DFT results

r2SCAN + spin-orbit coupling predicts that Sc3GaC (Pm-3m) (remark: The undoped crystal's own electrons and holes change the coefficient by 10 μV/K or more up to 10²⁰ per cm³ at 300 K, up to 10²⁰ at 600 K and up to 10²¹ at 900 K, and the second set's often at heavier doping and lower temperature too. Those values, of which some even have their sign reversed, hang on the overlap, and on giving electrons and holes the same relaxation time. r2SCAN can close a real gap. HSE06 gives these bands no gap) has a undoped conductivity over relaxation time (300 K) of 9.5 ×10¹⁸ per Ω m s, a undoped conductivity over relaxation time (600 K) of 13 ×10¹⁸ per Ω m s and a undoped conductivity over relaxation time (900 K) of 18 ×10¹⁸ per Ω m s.

HSE06 + spin-orbit coupling predicts that holes in La2TiO5 (Pnma) has a highest power factor over relaxation time (300 K) of 14 ×10¹⁰ W/(m K² s), a highest power factor over relaxation time (600 K) of 16 ×10¹⁰ W/(m K² s) and a highest power factor over relaxation time (900 K) of 16 ×10¹⁰ W/(m K² s).